We ran DFT-r2SCAN on B2 LuIr (Pm-3m) and found that its nearest neighbours (Lu–Ir) is 2.89 Å.